Simulation summary

As$_{5}$AuCa$_{8}$ (I-4) | r²SCAN+rVV10 | m* of holes parallel to the (001) plane: 1.2 m₀ | hole mass parallel to the c-axis: 1.3 m₀
Fr3H2I (P-3m1) | r²SCAN+rVV10 | m* of holes parallel to the (001) plane: 1.1 m₀ | hole mass parallel to the c-axis: 2.7 m₀
Cs2(OH)At (P21/m) | r²SCAN+rVV10 | hole mass along the b-axis: 0.46 m₀ | hole mass parallel to the c-axis: 4.6 m₀
Mg3(OH)2F4 (Pnnm) | DFT-r2SCAN | hole mass along the b-axis: 3.7 m₀ | a-axis hole effective mass: 7.9 m₀
Ag$_{2}$CaGeSe$_{4}$ (I222) | r²SCAN+rVV10 | hole mass parallel to the c-axis: 0.22 m₀ | a-axis hole effective mass: 0.28 m₀ | hole mass along the b-axis: 1.1 m₀
Br$_{2}$CuILi$_{2}$ (Cmc2$_{1}$) | r²SCAN+rVV10 | hole mass parallel to the c-axis: 3.2 m₀ | hole mass along the b-axis: 15 m₀ | a-axis hole effective mass: 49 m₀
CaHfO$_{6}$Y$_{2}$ (R3) | DFT-r2SCAN | m* of holes parallel to the (001) plane: 6.2 m₀ | hole mass parallel to the c-axis: 7.2 m₀
BrClIr$_{2}$S$_{2}$ (Pmm2) | r²SCAN+rVV10 | hole mass along the b-axis: 0.067 m₀ | a-axis hole effective mass: 1.3 m₀ | hole mass parallel to the c-axis: 1.4 m₀
Rb3Sm(BO3)2 (P-3m1) | DFT-r2SCAN | m* of holes parallel to the (001) plane: 1.7 m₀
C$_{14}$H$_{10}$ClNO$_{6}$ (P-1) | r²SCAN+rVV10 | hole effective mass along a direction 9° from [1−10]: 4.1 m₀ | hole effective mass along a direction 10° from [11−1]: 13 m₀ | hole effective mass along a direction 15° from [111]: 27 m₀
HgI$_{2}$Zr (R3m) | r²SCAN+rVV10 | m* of holes parallel to the (001) plane: 0.44 m₀
In$_{2}$O$_{6}$Te (Pnnm) | DFT-r2SCAN | hole mass parallel to the c-axis: 2.1 m₀ | a-axis hole effective mass: 8.6 m₀ | hole mass along the b-axis: 16 m₀